First-principles data

crystal & case & method & remark & result \\
\hline
amorphous In-Zn mixed oxide with a molar In-to-Zn ratio of 1:3 & O atom (bonded to 2 In and 2 Zn; 3.26 Å from the defect) at an O vacancy with one H 2.4 Å away (charge -1; as H on metal; the missing O was bonded to 1 In and 3 Zn; the metals nearest to the vacant site are In at 1.7 Å, Zn at 1.8 Å, Zn at 2.0 Å, Zn at 2.3 Å and In at 3.3 Å) & r²SCAN & not checked against measurements; a learned potential made the glass; it may ionize in a larger cell; metals trap two of the electrons, and in HSE06 such forms are almost never as stable as charge +1; without the cell's charged background, about 0.2 eV higher per unit of positive charge; with the core hole its sign may differ & initial-state ΔBE(O 1s) vs. the O mean in the defect-free film -0.12 eV; O 1s BE shift (initial state only, same atom, defective minus pristine) -0.28 eV \\
indium interstitial close to the amorphous Al$_2$O$_3$/amorphous InGaZn$_4$O$_7$ interface & 0.7 Å into the amorphous InGaZn4O7 from interface 2, bonded to 5 O at charge +3, bonded to 5 O at charge +1, Fermi level at the VBM of amorphous InGaZn4O7, against tetragonal In & HSE & one site in one model; includes a wider rearrangement of the stack; the defect moves or rebonds away from this site; a hybrid's energy for a metal is a doubtful reference; not checked against measurements & ΔH$_f$ (q = +2) -3.72 eV; ΔH$_f$ (q = +1) -1.16 eV \\
clean hexagonal La$_2$O$_3$(0001) & ordered monolayer of the carboxylic acid C11H5F17O2 (R-COOH → RCOO* + H*, R = 1H,1H,2H,2H-perfluorodecyl, H* on a surface anion), coverage 3.74 molecules nm⁻², 2 per surface cell & rev-vdW-DF2 & this kind of calculation missed its lab check; such changes were mostly too negative; includes a rearrangement of the surface & surface-dipole contribution to the work function change on coating (vacuum-level step, no band bending) 1.41 eV \\
baddeleyite-type hafnium dioxide & Ti$_{\mathrm{Hf}}$–Va$_{\mathrm{O}}$, 3-fold Hf-coordinated O site, mean distance 2.08 Å, total magnetic moment 0 μB for q = +2 and 1 μB for q = +1 & DD-r2SCAN & such values missed their lab check & reorganization energy in charge state +2, from the optimized geometry of charge state +1 1.08 eV; electron–phonon coupling strength (Huang–Rhys factor) in charge state +2, from the geometry of charge state +1 20; 1D effective phonon energy ħΩ, charge +2, +2/+1 CCD 48 meV; reorganization energy in charge state +1, from the optimized geometry of charge state +2 1.09 eV; electron–phonon coupling strength (Huang–Rhys factor) in charge state +1, from the geometry of charge state +2 21; 1D effective phonon energy ħΩ, charge +1, +2/+1 CCD 46 meV \\
amorphous Ga-Zn mixed oxide with a molar Ga-to-Zn ratio of 2:1 & O atom (neighbours Ga at 1.80 Å (which has 4 O), Ga at 1.87 Å (4 O), Ga at 2.07 Å (5 O)), quench 5, defect-free, rearranged to lower energy, 1 eV broadening, energies calibrated to expt. ZnO peak & LAK with a full core hole on r2SCAN geometries & not checked against measurements; a learned potential made the glass & oxygen K-edge photoabsorption cross section at peak 1 of 3 0.87 Mb; O K-edge XANES peak height (absolute cross section, 2nd of 3 peaks) 0.80 Mb; O K-edge XANES intensity at the top of peak 3 of 3 (as a cross section) 0.87 Mb \\
(001)-oriented Si with an otherwise H-saturated 2×1 surface reconstruction & reaction Ga(CH3)2* + H* → GaCH3* + CH4(g) (elimination from an adsorbed fragment; the group's CH3 leaves with the other site's H, and its Ga atom bonds to that site) at the two atoms of one dimer (Si-Ga(CH3)2 and Si-H), lateral cell size 2.36 nm² & r2SCAN+rVV10 & - & TS bond length of the new C-H bond 1.47 angstrom; TS bond length of the new Ga-Si bond 2.69 angstrom; TS bond length of the scissile Ga-C bond 2.19 angstrom; TS bond length of the scissile Si-H bond 1.95 angstrom; lower limit of the transition-state imaginary vibrational frequency 1279 cm^-1 \\
hydroxylated m-ZrO$_2$(001) with 7.5 bridging OH/nm² & band of the bend of OH bonded to two Zr (the 2nd highest in wavenumber of 4 such; one mode per cell) at the reacting site after the step O-H* + MoO2Cl2 → O-MoO2Cl* + HCl, A$_{cell}$ = 1.1 nm² & GGA-PBEsol & not checked against measurements; the product may have lower forms & absolute IR intensity A per cell (E-field perpendicular to the surface) 0.5 km/mol \\
α-cristobalite SiO$_2$(101) surface with 4.9 single silanol groups per nm² & band of the O-H stretch of weakly hydrogen-bonded OH bonded to Si (the 3rd highest in wavenumber of 3 such; one mode per cell) at the reacting site after the step Hf-O-H* + ZrCl4 → Hf-O-ZrCl3* + HCl (earlier: HfCl4 binds at O-H and loses Cl as HCl, then H2O replaces the grafted group's Cl with OH, releasing HCl (three times)), A$_{cell}$ = 1.6 nm² & r2SCAN+rVV10 & such values missed their lab check in r2SCAN+rVV10; the product may have lower forms & vibrational frequency in the harmonic approximation 3634 cm^-1; harmonic frequency of the deuterated isotopologue (D replacing H) 2646 cm^-1 \\
amorphous InGaZnO_x (In/Ga/Zn molar ratio 1/2/1) & O atom (bonded to 2 Ga and 2 Zn; 3.65 Å from the defect) at an O vacancy with one H 3.9 Å away (charge -1; as H on metal; the missing O was bonded to 1 In, 2 Ga and 1 Zn; the metals nearest to the vacant site are Ga at 1.8 Å, In at 2.0 Å, In at 2.2 Å, Zn at 2.5 Å and In at 3.2 Å) & LAK on r2SCAN geometries & such values missed their lab check; a learned potential made the glass; the structure isn't a minimum in HSE06; metals trap two of the electrons, and in HSE06 such forms are almost never as stable as charge +1; the sign means little, as η is near 1 & oxygen-17 quadrupolar coupling C_Q 3.58 MHz \\
gas-phase ion-pair formation e⁻ + MoO2Cl(NMe2) → MoO2Cl⁻ + NMe2⁺ (rearranged) + e⁻ & - & ωB97M-V//ωB97X-D3(BJ) & not checked against measurements; unsure, as CCSD(T) disagrees; a ground state's spin is unsure & thermodynamic threshold (T = 0 K) 6.73 eV \\
amorphous In-Ga oxide (In:Ga = 1:5) & O atom (bonded to 3 Ga at 1.89 to 1.91 Å), defect-free, quenched sample 3 & r2SCAN with semicore states & such values missed their lab check; a learned potential made the glass & oxygen-17 quadrupolar coupling C_Q 5.09 MHz \\
a regular Si-Si bond with added F near the interface of SiO2 on Si0.75Ge0.25(001) strained to Si & 1.6 Å into the Si0.75Ge0.25 from interface 1 & HSE & one site in one model; not checked against measurements & F binding energy (positive if bound) relative to interstitial F 8.4 Å into Si$_{0.75}$Ge$_{0.25}$, Fermi level at the Si$_{0.75}$Ge$_{0.25}$ VBM 1.16 eV; E$_{bind}$(F) w.r.t. F_i 8.4 Å into Si$_{0.75}$Ge$_{0.25}$, positive if bound, E$_F$ = E$_{midgap}$ of Si$_{0.75}$Ge$_{0.25}$ 1.16 eV \\